Simulation summary

Cd$_2$Sn$_2$Sb$_3$P (C2, monoclinic) by r2SCAN+rVV10 → root mean square displacement (RMSD) of Sb along the crystallographic a axis at 298 K 0.124 Å, root mean square displacement (RMSD) of Sb along the crystallographic b axis at 298 K 0.118 Å, u$_{rms}$,∥c(Sb, 298 K) 0.118 Å, root mean square displacement (RMSD) of P along the crystallographic a axis at 298 K 0.109 Å, root mean square displacement (RMSD) of P along the crystallographic b axis at 298 K 0.114 Å, u$_{rms}$,∥c(P, 298 K) 0.115 Å
Ti$_3$Au$_2$Al (P4/mmm, tetragonal), 197Au Mössbauer effect by DFT (r2SCAN) → QS(Au) -2.17 mm/s, Au-site V$_{zz}$ -20.5 ×10²¹ V/m², EFG asymmetry (Au) 0.00
MnPd$_{14}$Au (P4/mmm, tetragonal), 197Au Mössbauer effect by DFT (r2SCAN) → QS(Au) 0.21 mm/s, Au-site V$_{zz}$ 1.98 ×10²¹ V/m², EFG asymmetry (Au) 0.00
Sr$_3$Ru$_2$O$_9$ (P$\bar{1}$, triclinic) by DFT (r2SCAN) → magnetic moment per atom 0.14 μB/atom